{"formula": "InAl2Sb3", "sg": "P3m1, No. 156", "xc": "PBEsol", "hole mass (harmonic mean over directions) [m_e]": 0.113, "shear modulus (Hill average) [GPa]": 25.81, "Young's modulus (Hill average) [GPa]": 66.04, "elastic constant C11 [GPa]": 88.86, "elastic constant C12 [GPa]": 32.69}